Calculated properties

V2MoSe2Te4 (P3m1), on the lattice of Nb2MoSe2Te4
functional: r2SCAN+rVV10
calculated band gap: 0.24 eV

NbW3SSe7 (P3m1)
functional: v2-sregTM
calculated band gap: 0.00 eV